DFT results

DFT (r2SCAN) predicts that an YZr₄N(100) slab (space group C2/c) has an adsorption energy of H by r2SCAN of -1.27 eV.

DFT (r2SCAN) gives a Fe₂CoGa₄(001) slab (space group C2/m) an adsorption energy of H by r2SCAN of -0.42 eV, an adsorption energy of NH2 by r2SCAN of -0.80 eV and an adsorption energy of H less that of NH2 by r2SCAN of 0.38 eV.

DFT (r2SCAN) predicts that cubic Laves phase TmPt₂ has an adsorption energy of H by r2SCAN of -0.71 eV and an adsorption energy of CO by r2SCAN of -2.347 eV.

DFT (r2SCAN) gives a B2 CoGa(110) slab (space group Pm3̄m) an adsorption energy of H by r2SCAN of -0.38 eV, an adsorption energy of O by r2SCAN of 0.06 eV and an adsorption energy of H less that of O by r2SCAN of -0.44 eV.

DFT (r2SCAN) gives a full-Heusler Co₂MnAl(110) slab an adsorption energy of H by r2SCAN of -1.07 eV, an adsorption energy of S by r2SCAN of -2.822 eV and an adsorption energy of H less that of S by r2SCAN of 1.75 eV.

DFT (r2SCAN) gives a MnFeP₂(011) slab (space group Pmc2₁) (slab: large) an adsorption energy of H by r2SCAN of -0.25 eV, an adsorption energy of O by r2SCAN of -0.21 eV and an adsorption energy of H less that of O by r2SCAN of -0.04 eV.

DFT (r2SCAN) predicts that a CrB-type NbB(010) slab has an adsorption energy of H by r2SCAN of -0.992 eV.

DFT (r2SCAN) gives the (111) surface of Ti6AuZn (space group Fm-3m) (slab: large) an adsorption energy of H by r2SCAN of -1.33 eV, an adsorption energy of O by r2SCAN of -3.89 eV and an adsorption energy of H less that of O by r2SCAN of 2.56 eV.

DFT (r2SCAN) gives the (010) surface of Cu3AsSe4 (space group Pmn21) (slab: large) an adsorption energy of H by r2SCAN of -0.024 eV.

DFT (r2SCAN) predicts that a Fe₂ReAl(102) slab (space group P4/mmm) has an adsorption energy of H by r2SCAN of -0.89 eV, an adsorption energy of S by r2SCAN of -3.02 eV and an adsorption energy of H less that of S by r2SCAN of 2.13 eV.

DFT (r2SCAN) gives a TiAuAl(112̄0) slab (space group P6₃/mmc) (slab: large) an adsorption energy of H by r2SCAN of -0.735 eV.

DFT (r2SCAN) gives Cu₃TiSe₄ (space group P4̄3m) (remark: −0.45 eV on another face) an adsorption energy of H by r2SCAN of -0.159 eV.

DFT (r2SCAN) gives a Mn5Si3-type Zr₅Si₃(0001) slab an adsorption energy of H by r2SCAN of -1.58 eV.

DFT (r2SCAN) predicts that a ZrTaP(210) slab (space group Pnma) has an adsorption energy of H by r2SCAN of -1.23 eV, an adsorption energy of OH by r2SCAN of -2.057 eV and an adsorption energy of H less that of OH by r2SCAN of 0.82 eV.

DFT (r2SCAN) gives an InZr₂S₄(001) slab (space group P2/m) an adsorption energy of H by r2SCAN of 1.07 eV, an adsorption energy of NH2 by r2SCAN of 1.26 eV and an adsorption energy of H less that of NH2 by r2SCAN of -0.18 eV.

DFT (r2SCAN) predicts that a Heusler LiAg₂In(110) slab has an adsorption energy of H by r2SCAN of 0.00 eV, an adsorption energy of OOH by r2SCAN of 2.644 eV and an adsorption energy of H less that of OOH by r2SCAN of -2.65 eV.

DFT (r2SCAN) predicts that a Li₂LaCu₉(221) slab (space group P4/mbm) has an adsorption energy of H by r2SCAN of -0.54 eV, an adsorption energy of S by r2SCAN of -2.53 eV and an adsorption energy of H less that of S by r2SCAN of 1.99 eV.

DFT (r2SCAN) gives a MnPdGe(101̄1) slab (space group P6̄2m) an adsorption energy of H by r2SCAN of -0.26 eV.

DFT (r2SCAN) gives a Ba₂AlGe₂(010) slab (space group Ibam) an adsorption energy of H by r2SCAN of -0.31 eV.

DFT (r2SCAN) gives a ZrRh₂Au(111) slab (space group P4/mmm) an adsorption energy of H by r2SCAN of -1.01 eV, an adsorption energy of CO by r2SCAN of -2.517 eV and an adsorption energy of H less that of CO by r2SCAN of 1.51 eV.

DFT (r2SCAN) predicts that a Ni₂Pt₃(100) slab (space group P1̄) has an adsorption energy of H by r2SCAN of -0.52 eV, an adsorption energy of S by r2SCAN of -1.665 eV and an adsorption energy of H less that of S by r2SCAN of 1.14 eV.

DFT (r2SCAN) gives a BiCo₂O₆(112̄2) slab (space group P3̄1m) an adsorption energy of H by r2SCAN of -2.19 eV, an adsorption energy of CH3 by r2SCAN of -0.96 eV and an adsorption energy of H less that of CH3 by r2SCAN of -1.23 eV.

DFT (r2SCAN) predicts that a CoRu₃In(100) slab (space group Cm) has an adsorption energy of H by r2SCAN of -0.56 eV, an adsorption energy of N by r2SCAN of -0.62 eV and an adsorption energy of H less that of N by r2SCAN of 0.061 eV.

DFT (r2SCAN) gives a Ti₃Ta₂B₆(010) slab (space group Cmmm) an adsorption energy of H by r2SCAN of -1.17 eV, an adsorption energy of OH by r2SCAN of -2.374 eV and an adsorption energy of H less that of OH by r2SCAN of 1.21 eV.

DFT (r2SCAN) predicts that a KPtAs(100) slab (space group P2₁3) has an adsorption energy of H by r2SCAN of -0.39 eV, an adsorption energy of CO by r2SCAN of -1.59 eV and an adsorption energy of H less that of CO by r2SCAN of 1.20 eV.

DFT (r2SCAN) gives a TlHg₄Se₅(112̄0) slab (space group R3m) an adsorption energy of H by r2SCAN of 0.279 eV, an adsorption energy of CO by r2SCAN of -0.11 eV and an adsorption energy of H less that of CO by r2SCAN of 0.39 eV.

DFT (r2SCAN) predicts that the (001) surface of Mn6FeCo5 (space group Immm) has an adsorption energy of H by r2SCAN of -0.95 eV, an adsorption energy of S by r2SCAN of -2.72 eV and an adsorption energy of H less that of S by r2SCAN of 1.77 eV.

DFT (r2SCAN) predicts that the (11-20) surface of Cr2Mn3Ga (space group P-3m1) (slab: large) has an adsorption energy of H by r2SCAN of -0.62 eV, an adsorption energy of CO by r2SCAN of -1.26 eV and an adsorption energy of H less that of CO by r2SCAN of 0.64 eV.

DFT (r2SCAN) gives a Hf₂TaC₃(010) slab (space group Pnma) an adsorption energy of H by r2SCAN of -0.089 eV.

DFT (r2SCAN) predicts that the (0001) surface of Sr2Rh3Zn (space group R-3m) has an adsorption energy of H by r2SCAN of -0.90 eV, an adsorption energy of S by r2SCAN of -3.463 eV and an adsorption energy of H less that of S by r2SCAN of 2.56 eV.

DFT (r2SCAN) predicts that a Li₂AcCu₉(221) slab (space group P4/mbm) has an adsorption energy of H by r2SCAN of -0.52 eV, an adsorption energy of S by r2SCAN of -2.48 eV and an adsorption energy of H less that of S by r2SCAN of 1.96 eV.

DFT (r2SCAN) predicts that a Fe₇Al₃(510) slab (space group C2/m) has an adsorption energy of H by r2SCAN of -0.94 eV, an adsorption energy of S by r2SCAN of -2.20 eV and an adsorption energy of H less that of S by r2SCAN of 1.27 eV.